Crystal, Case, Method, Remark, Result
isolated slab with 6 metal-atom layers built from bulk antipolar Pbca HfO2 in the (100) orientation, "hkl for a 10.0 × 5.2 × 5.0 Å cell, ε_biax = -1.5%, bare", PBEsol on r²SCAN+rVV10 geometries, not checked against measurements, "γ_surf (mean of both faces, relative to the equally strained crystal) 2.1 J m-2; total energy minus that of the strain-free bulk P21/c structure 611.3 meV per cation; energy of the equally strained parent crystal relative to the unstrained bulk monoclinic (P21/c) phase 63.6 meV per cation; absolute electrostatic potential energy difference between the vacuum regions on either side of the slab 0.36 eV"
"slab model of the orthorhombic Pca21 Hf0.5Zr0.5O2 (110) surface (free-standing, 8 cation layers)", "polar axis along c, alternating Hf and Zr planes, 5 H2O adsorbed per 37 Å² surface cell on each side", r²SCAN on r²SCAN+rVV10 geometries, the same calculation in r2SCAN+rVV10 missed its lab check, "γ_surf (mean of both faces, relative to the crystal and free H2O at 0 K) -0.9 J m-2; integral adsorption energy per H2O, starting from the uncovered film (negative for exothermic uptake) -1.209 eV"